Relaxed structures from a DFT study of these cases:
- W on Ga's site with added H near the interface of amorphous Al2O3 on β-Ga2O3(-201)
- W on Ga's site near the interface of amorphous Al2O3 on β-Ga2O3(-201)

They can include metastable forms and reference structures, such as a clean host or a free molecule. Learned potentials proposed many of the starting structures, and made any amorphous part.

A periodic cell (Al48Ga59HO162W, charge +4), relaxed in r2SCAN:
271
Lattice="10.5862 0 0 0.3246 10.5813 0 0 0 25.3893" pbc="T T T"
Al 0.461 9.926 0.031
Ga 5.98 8.677 0.147
Ga 3.694 6.649 0.222
Ga 7.829 0.141 0.423
Ga 9.89 2.246 0.353
Ga 1.7 4.23 0.441
O 3.386 4.853 0.825
O 5.457 6.941 0.8
O 0.995 2.669 1.091
O 0.408 5.51 1.072
O 7.609 9.078 1.056
O 4.773 9.951 1.105
O 9.593 0.467 1.184
O 3.89 1.911 1.24
O 6.217 4.018 1.159
O 8.4 6.133 1.159
O 6.662 1.434 1.266
O 2.622 7.686 1.279
O 10.496 8.487 1.302
O 1.855 10.427 1.31
O 8.83 3.383 1.408
Ga 6.474 5.876 2.013
Ga 4.352 3.759 2.08
Ga 3.221 9.272 2.148
Ga 2.093 1.597 2.223
Ga 1.05 7.177 2.22
Ga 8.707 8.015 2.175
Ga 5.08 0.791 2.407
Ga 7.283 2.898 2.469
Ga 9.402 4.943 2.46
Ga 10.857 10.108 2.621
O 4.957 5.299 3.14
O 2.785 3.201 3.178
O 9.914 6.71 3.249
O 7.142 7.347 3.165
O 3.331 0.379 3.291
O 5.521 2.522 3.332
O 7.687 4.634 3.35
O 2.074 6.042 3.443
O 4.285 8.197 3.43
O 1.505 8.824 3.393
O 0.65 1.068 3.495
O 9.282 9.434 3.463
O 6.453 10.265 3.523
O 8.328 1.781 3.613
O 10.528 3.945 3.587
Ga 3.795 6.495 3.926
Ga 1.675 4.358 4.049
Ga 5.999 8.532 3.976
Ga 7.809 0.1 4.111
Ga 10.025 2.266 4.111
Ga 3.208 0.521 5.126
Ga 9.777 6.885 5.097
Ga 5.397 2.649 5.169
Ga 7.581 4.775 5.177
Ga 1.402 8.951 5.213
O 4.889 0.979 5.752
O 7.074 3.11 5.787
O 9.268 5.233 5.762
O 0.848 7.3 5.781
O 3.062 9.454 5.789
O 1.515 4.5 5.938
O 6.429 5.955 5.949
O 3.674 6.608 5.869
O 8.63 8.051 5.936
O 5.867 8.709 5.883
O 7.701 0.266 5.968
O 2.091 1.716 5.966
O 9.896 2.404 5.978
O 4.254 3.832 5.967
O 10.821 10.165 5.969
Ga 0.52 1.143 6.925
Ga 2.7 3.252 6.943
Ga 10.327 4.149 6.945
Ga 4.871 5.386 6.909
Ga 1.927 6.236 6.934
Ga 7.065 7.499 6.9
Ga 4.117 8.341 6.904
Ga 9.242 9.602 6.914
Ga 6.275 10.471 6.922
Ga 8.139 2.024 6.959
O 9.342 0.791 7.966
O 6.597 1.417 8.013
O 0.951 2.918 7.984
O 8.792 3.552 8.035
O 3.129 5.029 8
O 0.382 5.656 8.041
O 5.285 7.117 7.967
O 2.554 7.771 7.998
O 7.47 9.229 7.953
O 4.756 9.859 8.001
O 1.532 0.111 8.227
O 8.065 6.461 8.219
O 10.246 8.578 8.215
O 3.715 2.212 8.251
O 5.891 4.35 8.251
Ga 3.26 0.491 8.674
Ga 5.437 2.634 8.694
Ga 7.614 4.762 8.696
Ga 9.778 6.882 8.672
Ga 1.376 8.992 8.665
Ga 9.2 0.959 9.785
Ga 0.837 3.051 9.807
Ga 3.031 5.137 9.832
Ga 5.189 7.25 9.795
Ga 7.333 9.398 9.777
O 0.291 1.405 10.429
O 6.849 7.732 10.435
O 8.996 9.885 10.405
O 2.51 3.487 10.468
O 4.694 5.604 10.501
O 3.119 0.573 10.582
O 8.08 2.148 10.647
O 5.318 2.769 10.599
O 7.567 4.918 10.613
O 9.676 7.056 10.591
O 1.224 9.119 10.573
O 6.187 10.574 10.615
O 10.365 4.248 10.75
O 4.037 8.364 10.711
O 1.919 6.296 10.784
Ga 3.561 2.267 11.48
Ga 5.866 4.504 11.493
Ga 1.335 0.278 11.564
Ga 6.513 1.524 11.596
Ga 8.739 3.67 11.625
Ga 0.242 5.884 11.573
Ga 7.934 6.687 11.608
Ga 2.394 7.956 11.563
Ga 10.044 8.819 11.569
Ga 4.669 9.954 11.613
O 2.034 1.773 12.611
O 4.166 3.874 12.59
O 10.708 10.293 12.628
O 4.716 1.179 12.676
O 6.893 3.328 12.68
O 9.184 5.466 12.721
O 6.437 6.018 12.715
O 0.737 7.529 12.745
O 8.567 8.199 12.665
O 2.856 9.552 12.656
O 7.524 0.511 12.855
O 9.739 2.645 12.881
O 5.732 8.946 12.863
O 1.671 4.649 13.168
O 3.647 6.639 13.171
Ga 9.229 0.942 13.341
Ga 0.874 2.898 13.408
Ga 7.429 9.412 13.432
Ga 5.424 7.298 13.506
W 3.382 4.984 13.765
H 0.612 5.502 14.324
Al 2.739 9.761 14.419
Al 4.588 1.263 14.474
Al 6.71 3.461 14.456
Al 8.886 5.606 14.5
Al 0.513 7.801 14.523
O 5.094 4.44 14.927
O 10.651 6.036 14.942
O 4.383 10.215 14.902
O 6.186 1.855 15.005
O 8.329 4.016 15.03
O 1.23 0.283 15.104
O 9.058 1.055 15.178
O 0.677 2.964 15.225
O 2.118 8.259 15.156
O 3.392 2.356 15.333
O 7.98 6.885 15.307
O 5.285 7.469 15.336
O 7.212 9.587 15.267
O 9.958 8.845 15.373
O 2.725 5.086 15.485
Al 7.235 0.763 16.127
Al 1.746 1.708 16.056
Al 5.46 9.218 16.123
Al 9.57 2.765 16.19
Al 10.488 10.433 16.164
Al 4.013 3.751 16.32
Al 6.518 6.615 16.284
Al 8.508 8.453 16.491
Al 1.388 5.108 16.835
O 5.56 0.201 17.044
O 7.937 2.326 17.01
Al 2.285 8.361 17.003
O 0.081 1.428 17.114
O 10.456 4.2 17.235
O 3.902 9.099 17.234
O 8.681 10.246 17.23
O 6.92 5.31 17.337
O 1.437 6.808 17.343
O 6.703 8.098 17.352
O 0.989 9.521 17.435
O 2.547 1.066 17.563
O 2.69 4.126 17.61
O 5.13 3.515 17.715
O 9.285 7.228 17.698
Al 4.031 0.168 17.974
Al 6.987 3.368 18.146
Al 1 0.47 18.351
Al 8.228 5.935 18.394
Al 0.302 7.427 18.758
Al 7.81 0.498 18.886
Al 3.904 4.109 18.891
Al 10.171 4.056 18.998
O 8.423 4.236 18.972
O 6.647 1.869 19.167
Al 6.596 8.258 19.196
O 10.665 5.725 19.554
O 2.079 7.882 19.586
O 4.375 0.442 19.691
O 4.209 5.609 19.68
O 7.474 6.787 19.733
O 4.888 8.358 19.712
O 7.56 9.603 19.717
O 0.489 2.833 19.847
O 9.212 0.677 19.854
O 10.286 8.584 19.945
O 1.203 0.137 19.988
O 3.502 2.891 20.059
Al 3.584 7.195 20.172
Al 5.242 2.031 20.318
Al 4.407 9.723 20.84
Al 1.944 3.039 20.858
O 5.812 3.723 20.911
Al 1.228 9.083 20.898
Al 9.065 9.576 20.931
Al 10.551 1.241 20.96
Al 0.329 5.802 21.329
Al 5.05 5.309 21.373
Al 7.994 6.481 21.431
O 1.675 4.646 21.66
O 9.245 5.21 21.819
O 4.093 6.858 21.831
O 2.916 9.386 21.784
O 8.648 8.018 21.949
O 10.602 10.214 21.937
O 5.425 1.465 21.993
O 1.561 1.793 21.976
O 0.918 7.319 21.988
O 6.415 6.239 22.096
O 5.568 9.306 22.085
O 9.498 2.192 22.228
O 8.154 10.557 22.297
O 4.298 4.385 22.749
Al 6.179 0.053 22.772
Al 5.612 3.122 22.781
Al 8.896 3.711 22.91
Al 5.492 7.643 22.865
Al 9.251 0.647 23.246
Al 2.662 4.745 23.18
O 7.194 3.696 23.478
Al 3.105 9.395 23.59
Al 1.744 1.703 23.707
Al 0.991 7.357 23.739
Al 8.633 8.263 23.713
O 6.924 7.954 24.013
O 3.067 0.518 24.105
O 2.072 3.394 24.151
O 2.204 6.121 24.209
O 9.878 7.017 24.231
O 4.277 8.153 24.206
O 1.521 8.942 24.262
O 0.235 1.015 24.366
O 5.276 2.412 24.416
O 9.767 4.131 24.405
O 9.404 9.719 24.408
O 6.219 10.491 24.517
O 8.264 1.666 24.672
Al 4.498 0.964 25.151
Al 6.827 2.876 25.151
Al 9.591 5.639 25.295

A periodic cell (Al48Ga59HO162W, charge +4), relaxed in r2SCAN:
271
Lattice="10.5862 0 0 0.3246 10.5813 0 0 0 25.3893" pbc="T T T"
Al 0.453 9.927 0.03
Ga 5.974 8.678 0.144
Ga 3.687 6.651 0.22
Ga 7.824 0.141 0.423
Ga 9.883 2.248 0.353
Ga 1.693 4.23 0.444
O 3.379 4.854 0.825
O 5.45 6.942 0.799
O 0.988 2.67 1.095
O 0.401 5.512 1.073
O 7.602 9.078 1.055
O 4.766 9.951 1.104
O 9.586 0.467 1.185
O 3.884 1.911 1.241
O 6.212 4.018 1.159
O 8.394 6.135 1.16
O 6.655 1.434 1.266
O 2.617 7.687 1.28
O 10.49 8.488 1.302
O 1.85 10.427 1.31
O 8.828 3.382 1.415
Ga 6.469 5.879 2.012
Ga 4.348 3.76 2.079
Ga 3.216 9.273 2.148
Ga 2.089 1.598 2.223
Ga 1.045 7.178 2.22
Ga 8.701 8.017 2.176
Ga 5.077 0.792 2.406
Ga 7.279 2.899 2.468
Ga 9.398 4.944 2.461
Ga 10.853 10.109 2.621
O 4.954 5.3 3.139
O 2.781 3.202 3.178
O 7.137 7.348 3.166
O 3.328 0.38 3.292
O 5.518 2.523 3.333
O 9.91 6.712 3.251
O 7.683 4.636 3.352
O 2.071 6.044 3.444
O 4.282 8.199 3.432
O 1.502 8.826 3.394
O 0.646 1.068 3.496
O 9.278 9.435 3.463
O 6.449 10.266 3.526
O 8.322 1.782 3.615
O 10.524 3.948 3.591
Ga 3.792 6.497 3.926
Ga 1.672 4.36 4.048
Ga 5.996 8.534 3.978
Ga 7.806 0.1 4.114
Ga 10.021 2.267 4.108
Ga 3.212 0.52 5.126
Ga 9.779 6.888 5.1
Ga 5.4 2.65 5.17
Ga 7.583 4.776 5.178
Ga 1.404 8.953 5.214
O 4.892 0.98 5.756
O 7.076 3.112 5.792
O 9.269 5.236 5.764
O 0.851 7.302 5.783
O 3.065 9.455 5.792
O 1.519 4.502 5.937
O 3.677 6.611 5.871
O 8.633 8.054 5.939
O 5.87 8.71 5.887
O 7.702 0.266 5.972
O 2.096 1.716 5.968
O 9.897 2.403 5.976
O 4.261 3.833 5.973
O 6.435 5.956 5.958
O 10.823 10.165 5.973
Ga 0.522 1.144 6.924
Ga 2.703 3.254 6.942
Ga 10.332 4.151 6.941
Ga 4.874 5.39 6.913
Ga 1.93 6.239 6.936
Ga 7.072 7.502 6.906
Ga 4.12 8.342 6.906
Ga 9.247 9.602 6.92
Ga 6.279 10.472 6.927
Ga 8.143 2.023 6.959
O 9.343 0.79 7.97
O 6.601 1.421 8.017
O 0.953 2.917 7.976
O 8.802 3.551 8.036
O 3.135 5.033 8
O 0.389 5.655 8.045
O 5.291 7.121 7.973
O 2.558 7.773 8.002
O 7.474 9.231 7.961
O 4.759 9.86 8.003
O 1.532 0.112 8.229
O 8.077 6.467 8.226
O 10.251 8.577 8.223
O 3.719 2.215 8.252
O 5.9 4.356 8.26
Ga 3.261 0.494 8.667
Ga 5.441 2.639 8.691
Ga 7.628 4.766 8.689
Ga 9.79 6.88 8.692
Ga 1.38 8.992 8.672
Ga 9.203 0.956 9.79
Ga 0.832 3.057 9.796
Ga 3.03 5.144 9.832
Ga 5.201 7.256 9.8
Ga 7.346 9.393 9.788
O 0.293 1.411 10.424
O 2.505 3.49 10.447
O 6.862 7.727 10.448
O 9.006 9.883 10.418
O 4.7 5.605 10.497
O 5.871 0.001 10.611
O 3.12 0.575 10.579
O 5.319 2.785 10.603
O 7.594 4.919 10.612
O 9.694 7.054 10.611
O 1.233 9.12 10.582
O 8.089 2.156 10.654
O 4.05 8.366 10.722
O 10.381 4.26 10.753
O 1.936 6.301 10.801
Ga 3.548 2.267 11.464
Ga 5.893 4.513 11.452
Ga 1.334 0.284 11.566
Ga 6.516 1.531 11.592
Ga 8.769 3.677 11.621
Ga 0.266 5.888 11.61
Ga 7.96 6.684 11.631
Ga 2.4 7.964 11.577
Ga 10.06 8.816 11.594
Ga 4.673 9.965 11.606
O 2.028 1.788 12.601
O 4.024 3.881 12.559
O 10.715 10.308 12.622
O 4.72 1.197 12.672
O 6.871 3.34 12.678
O 9.206 5.469 12.749
O 6.427 6.017 12.695
O 8.569 8.21 12.668
O 2.867 9.559 12.661
O 0.75 7.527 12.775
O 7.535 0.539 12.862
O 9.753 2.657 12.889
O 5.756 8.987 12.858
O 3.703 6.658 13.18
Ga 9.248 0.952 13.344
O 1.605 4.735 13.255
Ga 0.892 2.914 13.419
Ga 7.456 9.438 13.433
Ga 5.479 7.339 13.487
W 3.557 5.02 13.838
H 1.025 5.22 13.994
Al 2.745 9.744 14.43
Al 4.599 1.254 14.469
Al 6.789 3.427 14.45
Al 9.035 5.575 14.565
Al 0.557 7.688 14.594
O 5.113 4.449 14.905
O 4.394 10.209 14.906
O 6.195 1.855 15.009
O 8.384 3.984 15.039
O 0.19 5.936 15.01
O 1.241 0.283 15.101
O 9.068 1.045 15.182
O 0.697 2.972 15.239
O 2.156 8.242 15.18
O 3.403 2.358 15.316
O 8.037 6.851 15.31
O 5.327 7.454 15.32
O 7.228 9.582 15.264
O 2.72 5.12 15.443
O 9.999 8.811 15.384
Al 7.247 0.744 16.134
Al 1.746 1.708 16.057
Al 5.476 9.205 16.128
Al 9.563 2.756 16.205
Al 10.512 10.415 16.155
Al 3.962 3.724 16.344
Al 6.569 6.611 16.272
Al 8.546 8.437 16.492
Al 1.231 5.161 16.649
O 5.574 0.192 17.046
O 7.923 2.311 17.02
Al 2.295 8.349 17.03
O 0.089 1.424 17.112
O 10.383 4.194 17.226
O 3.919 9.091 17.238
O 8.693 10.233 17.231
O 6.925 5.289 17.326
O 1.414 6.809 17.34
O 6.714 8.088 17.345
O 1.012 9.531 17.435
O 2.614 4.154 17.536
O 2.563 1.071 17.556
O 5.085 3.535 17.713
O 9.281 7.214 17.713
Al 4.041 0.162 17.971
Al 6.969 3.371 18.149
Al 1.013 0.475 18.346
Al 8.225 5.92 18.405
Al 0.299 7.413 18.761
Al 7.793 0.503 18.883
Al 3.81 4.136 18.854
Al 10.158 4.055 18.993
O 8.402 4.225 18.994
O 6.618 1.874 19.16
Al 6.591 8.253 19.19
O 10.642 5.722 19.562
O 2.076 7.893 19.57
O 4.358 0.448 19.689
O 4.175 5.608 19.671
O 7.458 6.78 19.732
O 4.884 8.36 19.71
O 7.546 9.603 19.712
O 0.472 2.832 19.846
O 9.185 0.68 19.863
O 10.28 8.585 19.939
O 1.187 0.146 19.987
O 3.468 2.91 20.036
Al 3.574 7.201 20.166
Al 5.214 2.048 20.312
Al 4.4 9.726 20.837
Al 1.922 3.043 20.861
O 5.794 3.722 20.92
Al 1.216 9.09 20.892
Al 9.053 9.579 20.925
Al 10.533 1.244 20.957
Al 0.308 5.802 21.334
Al 5.028 5.306 21.366
Al 7.976 6.478 21.432
O 1.653 4.646 21.666
O 9.227 5.212 21.829
O 4.079 6.859 21.824
O 2.906 9.387 21.777
O 8.635 8.017 21.942
O 10.59 10.215 21.935
O 5.403 1.466 21.986
O 1.55 1.793 21.977
O 0.908 7.319 21.983
O 6.396 6.235 22.093
O 5.555 9.306 22.086
O 9.487 2.193 22.231
O 8.142 10.555 22.299
O 4.28 4.386 22.748
Al 6.165 0.058 22.768
Al 5.597 3.124 22.779
Al 8.883 3.711 22.914
Al 5.48 7.641 22.861
Al 9.24 0.646 23.245
Al 2.645 4.745 23.182
O 7.181 3.695 23.48
Al 3.096 9.395 23.584
Al 1.734 1.703 23.707
Al 0.981 7.359 23.734
Al 8.623 8.266 23.706
O 6.914 7.952 24.009
O 3.056 0.517 24.103
O 2.059 3.393 24.154
O 2.192 6.122 24.209
O 9.869 7.019 24.228
O 4.265 8.15 24.203
O 1.512 8.943 24.259
O 0.226 1.016 24.367
O 5.264 2.411 24.414
O 9.754 4.131 24.408
O 9.395 9.719 24.408
O 6.208 10.491 24.515
O 8.255 1.667 24.673
Al 4.487 0.962 25.15
Al 6.814 2.874 25.148
Al 9.584 5.642 25.295

A periodic cell (Al48Ga59HO162W, charge +4), relaxed in r2SCAN:
271
Lattice="10.5862 0 0 0.3246 10.5813 0 0 0 25.3893" pbc="T T T"
Al 0.461 9.917 0.04
Ga 3.693 6.643 0.222
Ga 5.98 8.673 0.155
Ga 7.829 0.136 0.439
Ga 9.892 2.236 0.37
Ga 1.701 4.218 0.466
O 3.391 4.845 0.815
O 5.459 6.933 0.793
O 0.996 2.655 1.102
O 0.413 5.504 1.073
O 7.615 9.066 1.051
O 4.771 9.943 1.106
O 9.594 0.459 1.19
O 3.893 1.903 1.249
O 6.221 4.01 1.159
O 8.407 6.129 1.156
O 6.662 1.428 1.266
O 2.622 7.681 1.275
O 10.499 8.478 1.3
O 1.857 10.418 1.311
O 8.834 3.374 1.414
Ga 6.478 5.87 2.011
Ga 4.358 3.752 2.081
Ga 2.099 1.586 2.234
Ga 1.055 7.169 2.222
Ga 8.712 8.005 2.18
Ga 3.224 9.261 2.154
Ga 5.086 0.783 2.416
Ga 7.29 2.891 2.475
Ga 9.407 4.935 2.461
Ga 10.863 10.1 2.628
O 4.964 5.291 3.128
O 2.789 3.198 3.169
O 9.922 6.7 3.249
O 7.147 7.337 3.156
O 3.339 0.366 3.294
O 5.532 2.51 3.334
O 7.698 4.623 3.354
O 2.085 6.03 3.435
O 4.297 8.185 3.422
O 1.514 8.814 3.391
O 0.655 1.058 3.497
O 9.287 9.424 3.46
O 6.466 10.25 3.517
O 8.338 1.765 3.609
O 10.537 3.933 3.583
Ga 3.806 6.484 3.924
Ga 1.682 4.35 4.049
Ga 6.009 8.518 3.979
Ga 7.818 0.088 4.12
Ga 10.032 2.256 4.116
Ga 3.237 0.492 5.133
Ga 9.796 6.866 5.101
Ga 5.429 2.623 5.175
Ga 7.617 4.745 5.187
Ga 1.42 8.934 5.212
O 4.92 0.952 5.746
O 7.106 3.08 5.786
O 9.303 5.21 5.764
O 0.873 7.278 5.768
O 3.086 9.423 5.781
O 4.282 3.814 5.947
O 1.539 4.48 5.934
O 6.461 5.933 5.935
O 3.701 6.586 5.859
O 8.647 8.033 5.927
O 5.893 8.685 5.879
O 7.721 0.247 5.974
O 2.117 1.697 5.952
O 9.917 2.385 5.981
O 10.838 10.146 5.963
Ga 0.541 1.126 6.918
Ga 2.733 3.224 6.925
Ga 4.913 5.359 6.892
Ga 1.951 6.216 6.92
Ga 7.094 7.472 6.902
Ga 4.146 8.314 6.903
Ga 9.261 9.579 6.918
Ga 6.302 10.449 6.931
Ga 8.163 2.004 6.979
Ga 10.353 4.129 6.961
O 9.367 0.763 7.974
O 6.62 1.397 8.023
O 0.986 2.893 7.976
O 8.816 3.532 8.034
O 3.169 5 7.966
O 5.324 7.086 7.951
O 2.578 7.735 7.991
O 7.495 9.203 7.958
O 4.779 9.84 7.978
O 0.427 5.636 8.052
O 1.567 0.091 8.193
O 3.76 2.196 8.238
O 5.931 4.318 8.247
O 8.101 6.425 8.215
O 10.272 8.539 8.191
Ga 1.399 8.976 8.629
Ga 3.291 0.474 8.657
Ga 5.474 2.612 8.729
Ga 7.648 4.735 8.734
Ga 9.807 6.851 8.691
Ga 9.239 0.901 9.804
Ga 0.861 3.001 9.802
Ga 3.132 5.05 9.778
Ga 5.269 7.214 9.783
Ga 7.385 9.36 9.792
O 0.336 1.35 10.418
O 2.552 3.433 10.441
O 6.922 7.686 10.434
O 9.059 9.816 10.4
O 3.164 0.559 10.55
O 4.769 5.562 10.467
O 1.28 9.068 10.518
O 5.343 2.767 10.649
O 7.606 4.877 10.646
O 9.747 6.987 10.603
O 4.102 8.383 10.593
O 6.235 10.554 10.604
O 8.106 2.09 10.652
O 10.323 4.173 10.684
O 2.123 6.073 11.012
Ga 3.599 2.215 11.464
Ga 2.499 7.959 11.481
Ga 1.383 0.241 11.565
Ga 6.557 1.475 11.628
Ga 5.926 4.502 11.556
Ga 0.226 5.754 11.6
Ga 10.099 8.756 11.594
Ga 4.707 9.93 11.591
Ga 8.763 3.588 11.655
Ga 7.96 6.648 11.677
O 2.074 1.785 12.577
O 4.121 4.035 12.61
O 0.829 7.489 12.563
O 2.904 9.579 12.592
O 10.762 10.24 12.61
O 4.748 1.146 12.663
O 6.962 3.281 12.712
O 6.405 6.03 12.698
O 8.612 8.156 12.684
O 7.587 0.428 12.849
O 9.202 5.424 12.765
O 5.772 8.924 12.841
O 9.766 2.531 12.927
O 1.253 4.621 12.949
O 3.614 6.923 12.95
W 2.958 5.243 13.148
Ga 9.284 0.82 13.411
Ga 0.885 2.815 13.437
Ga 5.371 7.3 13.513
H 1.115 7.749 13.496
Ga 7.455 9.35 13.451
Al 2.656 9.657 14.397
Al 4.634 1.092 14.465
Al 6.908 3.3 14.515
Al 9.116 5.512 14.576
O 1.896 8.149 14.83
O 6.249 1.692 14.912
O 3.095 5.022 14.889
O 4.355 10.049 14.911
O 1.32 0.37 15.006
O 8.552 3.871 15.041
O 9.023 0.983 15.235
O 5.68 4.453 15.185
O 3.567 2.28 15.296
O 0.972 3.098 15.276
O 10.757 5.865 15.281
O 7.941 6.642 15.321
O 7.214 9.46 15.298
O 5.286 7.325 15.354
Al 0.578 7.556 15.763
O 9.857 8.742 15.754
Al 6.374 5.997 15.922
Al 1.931 1.678 15.962
Al 4.162 3.798 16.059
Al 7.127 0.692 16.182
Al 5.401 9.066 16.223
Al 9.382 2.693 16.29
Al 1.084 4.62 16.304
Al 10.254 10.417 16.446
Al 8.235 8.255 16.455
O 5.494 0.198 16.997
O 7.732 2.354 16.968
O 10.524 1.498 17.126
O 2.649 4.333 17.197
O 10.284 4.067 17.259
O 6.738 5.231 17.447
O 1.2 7.2 17.395
O 6.623 8.144 17.403
O 3.846 9.18 17.375
O 8.564 10.349 17.353
O 1.014 9.781 17.534
O 2.531 1.238 17.593
O 4.977 3.456 17.663
O 9.065 7.087 17.733
Al 2.264 8.586 17.869
Al 4.013 0.283 17.96
Al 6.823 3.373 18.138
Al 0.952 0.775 18.406
Al 7.984 5.866 18.457
Al 3.699 4.171 18.673
Al 10.524 7.317 18.738
Al 7.733 0.527 18.97
Al 10.068 4.042 19.009
O 8.317 4.201 19.029
O 6.551 1.878 19.18
Al 6.585 8.287 19.194
O 4.103 5.59 19.627
O 10.622 5.699 19.573
O 2.262 8.075 19.581
O 4.302 0.485 19.699
O 0.466 2.803 19.788
O 7.396 6.798 19.802
O 4.915 8.379 19.77
O 7.534 9.612 19.796
O 9.161 0.7 19.909
O 3.395 2.981 19.934
O 10.293 8.571 19.922
O 1.168 0.193 19.994
Al 3.658 7.198 20.191
Al 5.141 2.083 20.309
Al 1.901 3.066 20.844
O 5.764 3.714 20.93
Al 1.223 9.136 20.907
Al 4.39 9.755 20.855
Al 10.519 1.244 20.998
Al 9.036 9.585 20.959
Al 0.285 5.812 21.35
Al 4.996 5.274 21.369
Al 7.941 6.479 21.481
O 1.61 4.646 21.674
O 9.208 5.216 21.838
O 4.072 6.831 21.839
O 2.897 9.424 21.805
O 10.583 10.202 21.942
O 5.364 1.462 21.98
O 1.545 1.823 21.977
O 0.928 7.336 21.951
O 8.645 8.013 21.958
O 6.367 6.201 22.139
O 5.531 9.311 22.117
O 9.487 2.196 22.247
O 8.134 10.565 22.328
O 4.239 4.35 22.74
Al 6.149 0.066 22.777
Al 5.582 3.111 22.788
Al 8.873 3.712 22.928
Al 5.474 7.634 22.88
Al 2.616 4.736 23.188
Al 9.227 0.654 23.278
O 7.171 3.68 23.479
Al 3.104 9.403 23.604
Al 1.733 1.706 23.712
Al 0.993 7.368 23.716
Al 8.628 8.266 23.727
O 6.918 7.949 24.013
O 3.056 0.525 24.116
O 2.041 3.393 24.168
O 2.188 6.127 24.196
O 9.885 7.017 24.216
O 4.26 8.141 24.21
O 1.515 8.946 24.258
O 0.227 1.012 24.367
O 5.265 2.402 24.421
O 9.752 4.137 24.407
O 9.402 9.716 24.417
O 6.208 10.488 24.524
O 8.262 1.663 24.681
Al 4.49 0.955 25.164
Al 6.816 2.866 25.156
Al 9.601 5.645 25.295
